Calculated properties

[CCSD(T)//ωB97X-D3(BJ)] gas-phase EI fragmentation pathway CHBr3 + e⁻ → CBr3 + H⁺ + 2e⁻: thermochemical onset at 0 K = 17.57 eV
[DFT (r2SCAN)] Pd3Bi2S2 (I213), r2SCAN structure: resistivity–mean free path product, constant-λ approximation = 29.5 ×10⁻¹⁶ Ω m²
[r2SCAN+rVV10] bare non-crystalline Al2O3, C atom (in C2H6Al; bonded to 3 H and Al) of reacted AlMe3 (split into C2H6Al (on Al and O) and CH3 (on Al)), coverage 0.90 × 10¹⁴ cm⁻² (remark: one small patch, and a learned potential made the glass; other products may be lower): bond length d(C-H) = 1.09 Å, bond length d(C-Al) = 1.93 Å, z − z(top heavy atom of the adsorbate-free surface) = 2.7 Å
[LAK on r2SCAN geometries] amorphous InGaZnO4 generated with a cooling rate of 3 K/ps, In atom (bonded to 6 O at 2.13 to 2.22 Å), defect-free, melt-quenched sample 2 (remark: such values missed their lab check, which had only other elements; a learned potential made the glass): QCC C_Q for In-115 = -118 MHz
[scalar-relativistic PBE0] an isolated pair of neutral Ne and Si atoms, lowest electronic state found, relative to the separate atoms (remark: not checked against measurements): interaction potential at an internuclear distance of 0.35 Å = 941.1 eV, interaction potential at an internuclear distance of 0.4 Å = 672.9 eV, interaction potential at an internuclear distance of 0.45 Å = 499.7 eV, interaction potential at an internuclear distance of 0.5 Å = 384.7 eV, interaction potential at an internuclear distance of 0.6 Å = 248.6 eV, interaction potential at an internuclear distance of 0.7 Å = 148.6 eV
[harmonic transition-state theory on optB88-vdW//rev-vdW-DF2] reaction Ni(dmap)* → Ni(CH3N(CH3)CH2C(CH3)O)* + H* on Ni/Si-terminated NiSi(010) (axes b < a < c), dmap: 1-dimethylamino-2-propoxide (remark: the same calculation in rev-vdW-DF2 missed its lab check on barriers; the barrier may be too low, as DFT didn't follow the whole path): log10 of the forward rate coefficient in s⁻¹ at 200 °C = -1.3, log10 of the forward rate coefficient in s⁻¹ at 300 °C = 1.2, log10 of the forward rate coefficient in s⁻¹ at 400 °C = 3.0, log10 kb (s⁻¹ per site, unit coverages) at 300 °C = 2.4
[optB88-vdW//rev-vdW-DF2] an adlayer of (CH3)3CN on Si-terminated tetragonal MoSi2(112), 1.65 nm² cell (remark: not checked against measurements; the surface itself rearranges): adsorbate formation energy, averaged over all adsorbates at 4.2/nm², with respect to CH4(g), NH3(g) and H2(g) = 2.53 eV
[r2SCAN+rVV10] bare C54-TiSi2(001), reaction Ru(EtCp)(NC4H4) → C11H12NRu* + H* (by C-H scission; Ru(EtCp)(NC4H4) = (ethylcyclopentadienyl)(pyrrolyl)ruthenium), 1.57 nm² cell (remark: this method missed its lab check on barriers; the slab has a lower form): ΔETS (vs. separated reactants) = -3.39 eV